DFT results

With PBEsol, we obtain for a (0001)-oriented lithium arsenide surface in No. 194 (slab thickness = 3.9 Å) an electron affinity χ of 1.86 eV. With r2SCAN, we obtain for Se_Sc^0 in BiTl2ScSe4 in No. 10 (32-atom host supercell) an average outward displacement of the defect's nearest neighbors of 0.072 angstrom and a greatest distance moved by any host atom of 0.395 angstrom.